First-principles data

| compound | symmetry | case | method | remark | result |
|---|---|---|---|---|---|
| mercury cadmium telluride (HgCd₂Te₃) | Cmc2₁ | missing Hg atom (v_Hg) | hybrid DFT (HSE06) | further charges may be stable | (+2/0) CTL above the VBM 0.18 eV; (+2/0) CTL below the CBM 0.88 eV; (0/-2) CTL above the VBM 0.35 eV; (0/-2) CTL below the CBM 0.71 eV |
| zinc-blende GaP | F-43m | O on P's site next to interstitial H | DFT (r2SCAN) | at or just beyond a band edge in HSE06 | (0/-2) CTL above the VBM 1.92 eV |
| Ag₃SbSe₂S₂ | C2 | H interstitial (Hᵢ) | r2SCAN+rVV10 with HSE06 band edges | - | (+1/0) CTL above the VBM 0.89 eV; donor ionization energy (+1/0) 0.19 eV; acceptor ionization energy (0/-1) 0.92 eV; (0/-1) CTL below the CBM 0.17 eV |
| Ca2Al2O5 | Ima2 | interstitial H | r2SCAN with HSE06 band edges | - | (+1/-1) CTL above the VBM 2.85 eV; (+1/-1) CTL below the CBM 2.45 eV |
| monoclinic ZrO₂ | P2₁/c | F–Al complex (Fᵢ–Al_Zr) | PBE0 | Al_Zr–F_i(0) can rearrange into a lower defect; Al_Zr–F_i can rearrange into a lower defect | (0/-2) CTL above the VBM 2.43 eV |
| indium gallium zinc oxide (InGaZnO₄) | P2/m | W–Sn complex (W_In–Sn_In), ordered mixed crystal | DFT (r2SCAN) | at or just beyond a band edge in HSE06 | (+2/+1) CTL above the VBM 2.08 eV |
| ordered W₀.₅Mo₀.₅S₂ | Cmm2 | missing Mo atom (v_Mo) | r2SCAN+rVV10 with HSE06 band edges | further charges may be stable | acceptor ionization energy (0/-1) 0.40 eV; (0/-1) CTL below the CBM 1.13 eV; (-1/-2) CTL above the VBM 0.89 eV; (-1/-2) CTL below the CBM 0.64 eV; (-2/-3) CTL above the VBM 1.38 eV; (-2/-3) CTL below the CBM 0.16 eV |
| spinel CdSc₂Se₄ | - | H interstitial (Hᵢ) | hybrid DFT (HSE06) | - | (+1/0) CTL above the VBM 1.34 eV; donor ionization energy (+1/0) 0.01 eV |
| Nb₂O₂(SO₄)₃ | Pna2₁ | missing O atom (v_O), Wyckoff position 4a (0.12, 0.65, 0.23) | DD-RSH-CAM | - | (+2/+1) CTL above the VBM 3.10 eV; (+2/+1) CTL below the CBM 3.99 eV; (+1/0) CTL above the VBM 4.56 eV; donor ionization energy (+1/0) 2.52 eV |
| Li₆Ho(BO₃)₃ | P2₁/c | Li on the Ho site (Li_Ho) | DD-RSH-CAM | further charges may be stable; 4f levels left out | (-1/-2) CTL above the VBM 3.44 eV; (-1/-2) CTL below the CBM 5.69 eV |
| Ca6GaN5 | P63/mcm | Mg on Ga's site | r2SCAN with HSE06 band edges | further charges may be stable | acceptor ionization energy (0/-1) 0.63 eV; (0/-1) CTL below the CBM 1.00 eV |
| Mg₈B₅N₁₀I | Imma | substitutional Si on the B site (Si_B), 8h position, fractional coordinates 0, 0.04, 0.65 | r2SCAN with HSE06 band edges | - | (+1/0) CTL above the VBM 2.26 eV; donor ionization energy (+1/0) 1.68 eV; acceptor ionization energy (0/-1) 3.14 eV; (0/-1) CTL below the CBM 0.79 eV |